Calculations on Va_Cd in MgCd3S4 (magnesium cadmium sulfide) (#215) with r2SCAN+rVV10 with HSE06 band edges (remark: further charges may be stable) yield a number of unpaired electrons in the +4 charge state of 0.00, a number of unpaired electrons in the +2 charge state of 0.00, a number of unpaired electrons in the -1 charge state of 1 and a number of unpaired electrons in the -2 charge state of 0.00.

Calculations on interstitial Lu in scheelite-type LuVO4 (I41/a) with r2SCAN with HSE06 band edges yield a number of unpaired electrons in the +3 charge state of 0.00, a number of unpaired electrons in the +2 charge state of 1, a number of unpaired electrons in the +1 charge state of 2 and a number of unpaired electrons in the 0 charge state of 1.